1. α-MoSi$_{2}$ (I4/mmm, tetragonal), substitutional germanium impurity at the silicon site: DFT (r2SCAN) (remark: not checked against measurements) lowest principal value of the force dipole tensor (positive when it dilates the crystal) 3.1 eV, P$_{2}$, elastic dipole tensor eigenvalue with P$_{1}$ ≤ P$_{2}$ ≤ P$_{3}$ (positive for expansion) 3.1 eV, largest eigenvalue of the defect force-dipole tensor (positive when the defect expands the lattice) 3.9 eV
2. HF adsorbed on TiN(111), with a full layer of O in the places of the next N, coverage 1.08 per nm², intact: vdW-DF2 (remark: not checked against measurements; an idealized termination) adsorption energy (negative if bound) -0.24 eV
3. Si substituting for Co at the asymmetric 61.9° grain boundary (1 -5 5)/(-7 -1 1) (Σ17) in fluorite CoSi2, 3.96 antisite defects per nm², lowest-energy structure found: PBEsol + Landauer transport (remark: the same calculation in r2SCAN missed its lab check on pure metals' clean boundaries; may not be converged) specific resistance (resistance × area) 2.14 fΩ m², ⟨R⟩ for electrons impinging from the (1 -5 5) grain 63.4 %, ⟨R⟩ for electrons impinging from the (-7 -1 1) grain 63.1 %, Landauer conductance divided by cross-sectional area 0.2955 ×10¹⁵ S/m²
4. Ge–Ge bond scission in the Ge model cluster GeHF$_{2}$–GeH$_{3}$ by F⁻(aq), associative pathway, 3 additional explicit waters, etchant concentration 1 mol/L: ωB97M-V/SMD//B3LYP-D4 (remark: this method missed its lab check) electronic energy of the reactant complex relative to the isolated reactants -28.0 kJ/mol, electronic energy of formation of the first intermediate (adduct) from the isolated reactants -63.2 kJ/mol, electronic energy of TS2 (Ge–O bond formation) relative to separated reactants -6.7 kJ/mol, electronic energy of the addition intermediate Int2 relative to the separated-reactant asymptote -16.0 kJ/mol, electronic energy of the third transition state relative to the separated reactants (Ge-Ge breaks) 62.5 kJ/mol, electronic energy of the third intermediate relative to the separated reactants (with the bond broken and a new group on the center) 45.6 kJ/mol
5. amorphous Si$_{3}$N$_{4}$ surface terminated with 4.3 NH$_{2}$ and 4.3 NH groups per nm², band of the Si-N stretch of NH2 bonded to Si (mixed with the motion of the slab's own bonds; wag of NH2 bonded to Si; 6 modes per cell), 1.2 nm² supercell: rev-vdW-DF2 (remark: not checked against measurements; one small patch, and a learned potential made the glass) out-of-plane IR intensity per cell 130 km/mol
6. Mo (110), bare, Mo(CO)6 adsorbed on a full inhibitor layer of pyrrole (bound by pyrrole → C4H4N* + ½ H2; 4.6 per nm²), 1.54 nm² surface unit cell: transition-state theory on rev-vdW-DF2//r2SCAN+rVV10 (remark: not checked against measurements; with estimated vibrations) Arrhenius E$_{des}$ for intact molecular desorption at 250 °C 0.37 eV, log10(k$_{des}$/s⁻¹) for molecular desorption at 150 °C 12.0, log10(k$_{des}$/s⁻¹) for molecular desorption at 250 °C 12.9
7. gaseous WFCl2, name: dichlorofluorotungsten: binary-encounter-Bethe (BEB) theory on Hartree-Fock orbitals with an ωB97M-V threshold (remark: not checked against measurements; Hartree-Fock's electronic state may differ from DFT's) total electron-impact ionization cross section at 70 eV 11.1 Å², total electron-impact ionization cross section at 100 eV 10.9 Å², total electron-impact ionization cross section at 200 eV 8.88 Å², total electron-impact ionization cross section at 500 eV 5.32 Å², total electron-impact ionization cross section at 1000 eV 3.25 Å²
8. gas-phase reaction ReO3(OiPr) → ReO3(OH) + propene: transition-state theory on ωB97M(2)//PBE0-D3(BJ) (remark: not checked against measurements) decadic logarithm of k∞ in s⁻¹ at a temperature of 200 °C -6.9, decadic logarithm of k∞ in s⁻¹ at a temperature of 300 °C -3.3, decadic logarithm of k∞ in s⁻¹ at a temperature of 400 °C -0.7
9. Si$_{4}$O$_{5}$N$_{2}$ (amorphous), one NO molecule, min.-energy site, 1 cell, d(center–nearest atom) = 2.94 Å in pristine glass, min. contact d(N···O) = 2.77 Å: r2SCAN+rVV10 (remark: not checked against measurements; a learned potential made the glass; the search can miss sites where the gas takes an electron or reacts) gas insertion energy E$_{ins}$ (w.r.t. the free gas, negative for binding) -0.38 eV, ZPE correction to E$_{sol}$ 0.03 eV
10. gaseous ReOCl⁻, doublet, anion of: chlorooxorhenium: PBE0-D3(BJ)//ωB97X-D3(BJ) electronic energy of the quartet relative to the doublet 0.26 eV
11. aqueous-phase Si–N bond breaking by HF in silicon nitride modeled by the Si(NHSiH$_{3}$)F$_{2}$-NHSiH$_{3}$ cluster, associative pathway, 3 additional explicit waters, etchant concentration 1 mol/L: r2SCAN-D4/SMD//B3LYP-D4 (remark: this method missed its lab check; ωB97M-V's Si-N barriers are far below those from measured etch rates) effective activation Gibbs energy at 25 °C (maximum rise above the lowest preceding minimum, reactants included) 33.5 kJ/mol, log₁₀(k$_{TST}$/s⁻¹) per bond (25 °C, [etchant] = 1 M) 6.9
12. the gas-phase dissociative ionization e⁻ + TiCl(OMe)3 → Ti(OMe)3 + Cl⁺ + 2 e⁻: r2SCAN-D4//ωB97X-D3(BJ) (remark: not checked against measurements) thermodynamic threshold (T = 0 K) 17.59 eV
13. transition state in the aqueous cleavage of the Si-Si bond of SiH3-SiH3 (a cluster model of silicon) by water (helped by HF), 3 further explicit waters, etchant at 1 mol/L, direct path with no adduct; at this point: Si-O forms, Si-Si breaks and 5 H transfers: B3LYP-D4/C-PCM Si–Si distance to the leaving group 3.339 Å, abs(ν$_{imag}$) 434 cm^-1, length of the forming Si–O bond 1.710 Å, entering group–reaction centre–leaving group angle 168 deg
14. isolated Mn⁰–Ir⁰ atom pair, ΔE = E$_{pair}$ − ΣE_atom, lowest electronic state identified: scalar-relativistic ωB97M-V (remark: not checked against measurements; lacks spin-orbit coupling, which matters here) E$_{int}$ at R = 1.6 Å 5.510 eV, E$_{int}$ at R = 1.8 Å 0.936 eV, E$_{int}$ at R = 2 Å -0.833 eV
15. electron-induced dipolar dissociation of gaseous SnCl$_{2}$(OH) into Cl⁻ and SnCl(OH)⁺: B2GP-PLYP-D3(BJ)//ωB97X-D3(BJ) (remark: not checked against measurements) thermodynamic threshold (T = 0 K) 7.96 eV
16. a-Al$_{2}$O$_{3}$ (7.2 OH/nm²), reaction [C3H7O]* + MoCl5 → Cl* + [C3H7O]MoCl4 at a full inhibitor layer of isopropanol (bound by iPrOH + OH* → C3H7O* + H2O; 3.6 per nm²), less one molecule per cell,, 10 Pa gas pressure, 1.11 nm² cell: transition-state theory on r2SCAN+rVV10 (remark: not checked against measurements; an unconfirmed saddle; one patch of a glass that a learned potential made; the slab has a lower form; with estimated vibrations) Arrhenius activation energy at 400 °C, relative to the adsorbed state 0.20 eV, log10 of the first-order pre-exponential factor for reaction of the adsorbed species in s⁻¹ at 400 °C 13.2, log10 of the rate constant from the adsorbed state in s⁻¹ at 400 °C 11.7, log10 of the backward rate constant (s⁻¹) at 400 °C 7.5, log10 of the reactive sticking coefficient at 400 °C -0.9